{"compound": "ordered HfSe1.25Te0.75", "space_group": "Cm", "system": "Cm order with 54% unlike pairs", "method": "optB88-vdW", "remark": "doubtful: it includes the strain energy of another functional's geometry", "formation enthalpy [eV atom⁻¹]": -1.3}
{"compound": "lithium selenide (Li2Se)", "space_group": "Fm-3m", "method": "PBE", "remark": "doubtful: it includes the strain energy of another functional's geometry", "formation enthalpy [eV atom⁻¹]": -1.3, "observed": "formation enthalpy = -96 kcal/mol (298 K)"}
{"compound": "AgIn", "space_group": "P4/mmm", "method": "r2SCAN", "formation enthalpy [eV atom⁻¹]": 0.0}
{"compound": "barium manganese tungsten oxide (Ba3Mn2WO9)", "space_group": "P63/mmc", "method": "PBE+U", "formation enthalpy [eV atom⁻¹]": -2.6}
{"compound": "Pb2ZrSnO6", "space_group": "Fm-3m", "method": "PBE", "remark": "doubtful: it includes the strain energy of another functional's geometry", "formation enthalpy [eV atom⁻¹]": -1.9}
{"compound": "ordered SnS0.25Se0.5Te0.25", "space_group": "Pm", "method": "rev-vdW-DF2", "formation enthalpy [eV atom⁻¹]": -0.4}
{"compound": "tin sulfide (SnS2)", "space_group": "P63/mmc", "method": "PBE+D3", "formation enthalpy [eV atom⁻¹]": -0.2, "observed": "SnS2 (P-3m1): formation enthalpy = -167 kJ/mol, or -0.577 eV/atom (298 K)"}
{"compound": "Ta3Mo3Co7 intermetallic", "space_group": "R3m", "method": "LDA", "formation enthalpy [eV atom⁻¹]": -0.2}